crystal	symmetry	theory	ħω_p [eV]	Fermi velocity vF (rms) [×10⁵ m/s]	ρλ [×10⁻¹⁶ Ω m²]	plasma frequency along the direction where it is lowest [eV]	Drude plasma energy (maximum over directions) [eV]	ρ0λ along the best axis [×10⁻¹⁶ Ω m²]
Pt5Cu2Au	Pbam, No. 55	DFT (r2SCAN)	4.63	3.57	9.44	4.32	4.87	8.84
AgIn5	Cmmm, No. 65	DFT (r2SCAN)	9.09	13.7	8.43	8.90	9.33	8.13
Hf5Bi	Cmmm, No. 65	DFT (r2SCAN)	2.82	2.40	16.5	2.50	3.21	12.5
Ag5SeO6	C2/m	DFT (r2SCAN)	1.73	2.42	42.5	0.59	2.71	18.0
Sc4GaGeN	Cmcm, No. 63	DFT (r2SCAN)	1.25	3.34	115	1.02	1.61	75.9
Sc6Pd5	Cmmm, No. 65	DFT (r2SCAN)	4.17	4.76	14.3	3.78	4.56	12.0
V3Pd7	C2/m, No. 12	DFT (r2SCAN)	2.47	2.09	18.5	1.87	3.14	12.1
Ag2HfSn	P4/mmm, No. 123	DFT (r2SCAN)	4.29	6.10	17.4	3.12	4.77	14.4